GGA-PBEsol predicts that Ru3Ag3Co2 (Amm2, #38) has a net magnetic moment of 0.31 μB per atom.